First-principles data

## silicon-I, substitutional O atom, lowest-energy configuration for each charge state
r2SCAN results
relaxation volume for q = -1, EF at the VBM: -11.2 Å3
relaxation volume (charge state -1, electron reservoir at the CBM): -8.4 Å3
minimum dE_f/dε over defect orientations for biaxial tensile strain in the (001) plane, q = -1, EF at the VBM: 16 meV/%
maximum dE_f/dε over defect orientations for biaxial tensile strain in the (001) plane, q = -1, EF at the VBM: 226 meV/%
rate of change of the formation energy with uniaxial-stress tensile strain along [110], q = -1, Fermi energy at the valence band edge, lowest value over orientations: 8 meV/%
maximum strain derivative of the defect formation energy over orientations, uniaxial tension along [110], charge state -1, Fermi level at the VBM: 164 meV/%

## orthorhombic rhodium silicide [Pnma, No. 62], N hopping between interstitial positions, at the highest-energy transition state for diffusion along [010], N coordinated by 2 Si
r2SCAN results
remark: rough, from a coarse k-mesh
defect relaxation volume: 10.3 Å3

## monoclinic zirconia, S substitutional on O, lowest-energy configuration for each charge state
r2SCAN results
remark: not checked against measurements
relaxation volume for q = +2, EF at the VBM: 6.2 Å3
relaxation volume (charge state +2, electron reservoir at the CBM): 6.4 Å3
gradient of formation energy against tensile biaxial strain, (001) plane, charge +2, p-type limit (EF at VBM): -179 meV/%
first derivative of the defect formation energy with respect to tensile strain, [100] uniaxial stress, q = +2, Fermi level pinned at the top of the valence band: 1 meV/%

## monoclinic HfO2 [P21/c], Cr on Hf's site, in its lowest form at each charge
DD-r2SCAN results
remark: not checked against measurements
relaxation volume for q = -1, EF at the VBM: -1.2 Å3
relaxation volume (charge state -1, electron reservoir at the CBM): -2.4 Å3

## alpha-titanium [P6₃/mmc, No. 194], substitutional Sn atom
r2SCAN results
remark: the same calculation in PBEsol missed its lab check
defect relaxation volume: 3.4 Å3
dE_f/dε for biaxial strain in the (001) plane, tension positive: -1 meV/%
strain derivative of the defect formation energy under uniaxial tension along [100]: 0 meV/%

## monoclinic gallium oxide, vacancy on the O sublattice, lowest-energy configuration for each charge state
r2SCAN results
remark: not checked against measurements
relaxation volume for q = +2, EF at the VBM: 4.7 Å3
relaxation volume (charge state +2, electron reservoir at the CBM): 19.1 Å3
gradient of formation energy against tensile biaxial strain, (001) plane, charge +2, p-type limit (EF at VBM): -26 meV/%
first derivative of the defect formation energy with respect to tensile strain, [100] uniaxial stress, q = +2, Fermi level pinned at the top of the valence band: 19 meV/%

## monoclinic CuAl intermetallic [C2/m, No. 12], Ni substitutional on Al, Al sublattice 2d, lattice parameter β = 125°
r2SCAN results
point-defect relaxation volume from a 240-site supercell calculation: -4.4 Å3
minimum interatomic distance between the defect atom and Cu: 2.41 Å
Bader charge of the Ni defect atom: -0.74 e

## B1 titanium carbide, Au substitutional on Ti
r2SCAN results
remark: not checked against measurements
defect relaxation volume: 3.2 Å3
dE_f/dε for biaxial strain in the (001) plane, tension positive: -80 meV/%
strain derivative of the defect formation energy under uniaxial tension along [100]: -32 meV/%

## Ag [Fm-3m], Al on Ag's site
PBEsol results
remark: this method missed its lab check
defect relaxation volume: -1.4 Å3
dE_f/dε for biaxial strain in the (111) plane, tension positive: 11 meV/%
strain derivative of the defect formation energy under uniaxial tension along [100]: 2 meV/%

## hexagonal tantalum nitride [P6̄m2, No. 187], He hopping between interstitial positions, highest saddle point on the [001] migration path, He adjacent to 3 Ta and 3 N
r2SCAN results
remark: rough, from a coarse k-mesh
defect relaxation volume: 4.5 Å3

## beta-Si3N4 [P63/m], O on N's site next to Si on N's site, in its lowest form at each charge
DD-r2SCAN results
remark: not checked against measurements
relaxation volume for q = -2, EF at the VBM: 16.5 Å3
relaxation volume (charge state -2, electron reservoir at the CBM): 12.0 Å3
gradient of formation energy against tensile biaxial strain, (001) plane, charge -2, p-type limit (EF at VBM): -419 meV/%
rate of change of the formation energy with uniaxial-stress tensile strain along [100], q = -2, Fermi energy at the valence band edge, lowest value over orientations: -185 meV/%
maximum strain derivative of the defect formation energy over orientations, uniaxial tension along [100], charge state -2, Fermi level at the VBM: -62 meV/%

## theta-alumina, H at an interstitial site, in the lowest-energy configuration along its migration path
PBEsol results
remark: not checked against measurements
relaxation volume for q = +1, EF at the VBM: 2.4 Å3
relaxation volume (charge state +1, electron reservoir at the CBM): 9.6 Å3

## rock salt magnesium oxide, Os substitutional on Mg, lowest-energy configuration for each charge state
HSE06 results
remark: not checked against measurements
relaxation volume for q = +2, EF at the VBM: 5.2 Å3
relaxation volume (charge state +2, electron reservoir at the CBM): 25.8 Å3

## argutite (germanium dioxide), complex formed by a F substitutional on O and a N substitutional on O, lowest-energy configuration for each charge state
r2SCAN results
remark: not checked against measurements
relaxation volume in charge state 0: 3.6 Å3
slope of the defect formation energy versus biaxial strain in the (001) plane (tensile positive) for charge state 0: -70 meV/%
strain derivative of the defect formation energy under uniaxial tension along [100], charge state 0: -18 meV/%

## C [Fd-3m], Y on C's site, in its lowest form at each charge
r2SCAN results
relaxation volume in charge state 0: 17.4 Å3
minimum dE_f/dε over defect orientations for biaxial tensile strain in the (001) plane, charge state 0: -893 meV/%
(dE_f/dε_∥)_max over orientations, (001) biaxial strain, tension positive, q = 0: -864 meV/%
dE_f/dε for uniaxial stress ∥ [110] (ε > 0 in tension, q = 0, min. over orientations): -593 meV/%
rate of change of the formation energy with uniaxial-stress tensile strain along [110], q = 0, highest value over orientations: -289 meV/%

## CuAu-I ordered In₀.₅Ga₀.₅As [P4̄m2, No. 115], vacancy on the In sublattice, ordered alloy, lowest-energy configuration for each charge state
r2SCAN results
remark: not checked against measurements
relaxation volume for q = -1, EF at the VBM: -26.8 Å3
relaxation volume (charge state -1, electron reservoir at the CBM): -42.2 Å3
gradient of formation energy against tensile biaxial strain, (001) plane, charge -1, p-type limit (EF at VBM): 246 meV/%
strain derivative of the defect formation energy, dE_f/dε, for uniaxial tensile stress along [100] (tetragonal cell axes), q = -1, EF at the VBM: 121 meV/%

## cubic scandium trialuminide [Pm3̄m, No. 221], Nb substituting for Al at the (111) coherent twin boundary, mirror twin
r2SCAN (VASP) results
defect relaxation volume away from the fault, in the bulk-like region: 7.4 Å3

## fcc copper, complex formed by a substitutional Si atom and a vacancy, in the lowest-energy configuration along its migration path
PBEsol results
remark: a rival form or path lies close; this method missed its lab check
defect relaxation volume: -3.6 Å3

## cubic indium phosphide [F4̄3m, No. 216], Bi substituting for P at the (111) coherent twin boundary, rotational twin, charge state 0
r2SCAN (VASP) results
defect relaxation volume away from the fault, in the bulk-like region: 19.2 Å3

## bixbyite indium oxide [Ia3̄, No. 206], complex formed by H at an interstitial site and an O self-interstitial, lowest-energy configuration for each charge state
DD-r2SCAN results
remark: the pair may not be bound; not checked against measurements
relaxation volume for q = +2, EF at the VBM: 13.4 Å3
relaxation volume (charge state +2, electron reservoir at the CBM): 24.8 Å3

## tetragonal Re₂Al intermetallic [I4/mmm, No. 139], Al self-interstitial, Al–Re mixed dumbbell at Re-site, minimum-energy form found
r2SCAN results
point-defect relaxation volume from a 96-site supercell calculation: 19.2 Å3
Bader net charge of the aluminum interstitial: 1.90 e

## α-MoSi2 [I4/mmm], Mg on Mo's site
PBEsol results
remark: not checked against measurements
defect relaxation volume: 5.7 Å3
dE_f/dε for biaxial strain in the (001) plane, tension positive: -138 meV/%
strain derivative of the defect formation energy under uniaxial tension along [100]: -51 meV/%

## alpha-quartz silica [P3₂21, No. 154], complex formed by a C substitutional on Si and a F substitutional on O, lowest-energy configuration for each charge state
DD-r2SCAN results
remark: not checked against measurements
relaxation volume for q = +1, EF at the VBM: -19.0 Å3
relaxation volume (charge state +1, electron reservoir at the CBM): 1.6 Å3
gradient of formation energy against tensile biaxial strain, (001) plane, charge +1, p-type limit (EF at VBM): 91 meV/%
rate of change of the formation energy with uniaxial-stress tensile strain along [100], q = +1, Fermi energy at the valence band edge, lowest value over orientations: 16 meV/%
maximum strain derivative of the defect formation energy over orientations, uniaxial tension along [100], charge state +1, Fermi level at the VBM: 83 meV/%

## fluorite calcium fluoride, O substitutional on F, lowest-energy configuration for each charge state
HSE06 results
remark: a doubtful state; not checked against measurements
relaxation volume for q = +1, EF at the VBM: 7.8 Å3
relaxation volume (charge state +1, electron reservoir at the CBM): 19.9 Å3
minimum dE_f/dε over defect orientations for biaxial tensile strain in the (001) plane, q = +1, EF at the VBM: -108 meV/%
maximum dE_f/dε over defect orientations for biaxial tensile strain in the (001) plane, q = +1, EF at the VBM: -36 meV/%
rate of change of the formation energy with uniaxial-stress tensile strain along [110], q = +1, Fermi energy at the valence band edge, lowest value over orientations: -49 meV/%
maximum strain derivative of the defect formation energy over orientations, uniaxial tension along [110], charge state +1, Fermi level at the VBM: -6 meV/%